3C-carborundum (F-43m, #216), vanadium substituting for Si, 3C polytype, charge 0, spin 1/2, about D2d symmetry, nucleus: V with 4 C at 1.96 Å, part of the defect and with the most spin
functional: hybrid DFT (HSE06)
remark: not checked against measurements
quadrupole coupling eQVzz/h of ⁵¹V: -7.43 MHz
field-gradient asymmetry η: 0.00